Simulation summary

Task: estimate the SevenNet-l3i5 (machine-learned potential) result for rhombohedral GeTe (-3% uniaxial strain along [1-100]).
Answer: strain energy per atom 4.198 meV/atom and uniaxial tensile stress (negative in compression) -1.528 GPa

Q: What does DFT (PBEsol) give for TiTaC2 (P-6m2)?
A: The ΔHf is -0.61 eV per atom.